Simulation summary

SrCu2Sb2 (I4/mmm, tetragonal)
functional: r2SCAN
second-highest principal plasma energy divided by the highest: 1
solar absorptance αs (flat surface): 52 %
luminous transmittance in daylight (200 nm film): 0.00 %
−Re(ε)/Im(ε) at a wavelength of 555 nm: 0.00
power reflection coefficient at 555 nm: 48 %
reflectance difference between polarizations at 555 nm: 26 points

Nd2Ni2In (P4/mbm, tetragonal)
functional: r2SCAN+rVV10
second-highest principal plasma energy divided by the highest: 0.78
solar absorptance αs (flat surface): 38 %
luminous transmittance in daylight (200 nm film): 0.00 %
−Re(ε)/Im(ε) at a wavelength of 555 nm: 0.17
power reflection coefficient at 555 nm: 58 %
reflectance difference between polarizations at 555 nm: 2 points

Y5Si3 (P63/mcm)
functional: r2SCAN
second-highest principal plasma energy divided by the highest: 0.98
solar absorptance αs (flat surface): 52 %
luminous transmittance in daylight (10 nm film): 29 %
−Re(ε)/Im(ε) at a wavelength of 532 nm: 0.00
power reflection coefficient at 532 nm: 44 %
reflectance difference between polarizations at 532 nm: 3 points

1T-PtSe2 (P-3m1, trigonal)
functional: r2SCAN
second-highest principal plasma energy divided by the highest: 1
solar absorptance αs (flat surface): 43 %
luminous transmittance in daylight (10 nm film): 18 %
−Re(ε)/Im(ε) at a wavelength of 633 nm: 0.00
power reflection coefficient at 633 nm: 51 %
reflectance difference between polarizations at 633 nm: 14 points